{"compound": "m-ZrO2", "system": "(Sc_Zr–Cl_O) defect complex, charge -1, spin 1/2, on the O site with 3 Zr at a mean 2.09 Å, about C1 symmetry, nucleus: Zr with 7 O at 2.05 to 2.30 Å, 5.6 Å from the atom with the most spin", "method": "DD-PBE0 on HSE06 geometries", "remark": "hardly checked against measurements for such a metal; much of the isotropic part may be the PAW potential's error; the isotropic part is numerically unsure by about 3 MHz; the orbital term is left out, and may be large; the isotropic part lacks core polarization", "⁹¹Zr isotropic hyperfine coupling constant [MHz]": -5.77}
{"compound": "HfZrO4", "space_group": "Pc", "system": "(Sc_Hf–La_Zr) defect complex, polar orthorhombic phase, Hf and Zr in alternate (001) planes, charge -1, spin 1/2, about C1 symmetry, nucleus: Zr with 7 O at 2.03 to 2.28 Å, 2.09 Å from the atom with the most spin", "method": "DFT-HSE06", "remark": "this charge is never the stable one; the isotropic part is numerically unsure by about 3 MHz; the isotropic part lacks core polarization", "⁹¹Zr isotropic hyperfine coupling constant [MHz]": 14.9}